Crystal; System; Functional; Average length of the stretching bonds [Å]; Cartesian interatomic force constant along the bond [eV/Å²]; dHB(H···O) [Å]
α-cristobalite SiO2(101) with 4.9 single silanols per nm²; "band of the O-H stretch of weakly hydrogen-bonded OH bonded to Si (the lower in wavenumber of 2 such; one mode per cell) at the reacting site before the step Al-O-H* + HfCl4 → Al-O-HfCl3* + HCl (earlier: AlMe3 monomer binds at O-H and loses Me as CH4, then H2O replaces the grafted group's Me with OH, releasing CH4 (twice)), 1.6 nm² cell"; r2SCAN+rVV10; 0.968; 47.3; 2.36